When intermetallic ZrPd₂ in P6₂22, hexagonal is calculated with HSE06, the calculated VBM–CBM gap is 0.00 eV.

We ran r2SCAN on CuRu2Br6 in Cm and found that its formation energy is -0.36 eV per atom.

When the (010) surface plane of thallium zinc chloride Tl₂ZnCl₄ in Pnma, orthorhombic is calculated with r2SCAN+rVV10, the surface energy γ is 0.21 J/m^2.

When the iron cobalt boride FeCo₃B₂ in Fmm2, orthorhombic is calculated with r2SCAN, the formation energy is -0.22 eV per atom.

We ran r2SCAN on AsO₄Ta in Pna2₁, orthorhombic and found that its formation energy is -2.30 eV per atom.

We ran r2SCAN on the (011) surface plane of BHf₃O in Pnma, orthorhombic and found that its work function φ is 3.81 eV.

When the (100) surface of Mg3Rh2Cu2CdSb4 in Pm is calculated with r2SCAN+rVV10, the surface energy γ is 0.78 J/m^2.

When Y15CdIn15SiO48 in P1 is calculated with HSE06, the volume is 12.7 A^3/atom.

We ran r2SCAN on B₂MgO₅Sr in C2/c, monoclinic and found that its formation energy is -2.94 eV per atom.

We ran HSE06 on B₄Ba₂CaO₁₂Sr₃ in P2/m, monoclinic and found that its formation energy is -2.92 eV per atom.

We ran PBEsol on the (041) surface plane of intermetallic HfZn in Cmcm, orthorhombic and found that its surface energy γ is 1.91 J/m^2.

We ran r2SCAN on intermetallic Nb₆AuBi in Pmma, orthorhombic and found that its volume is 20.5 A^3/atom.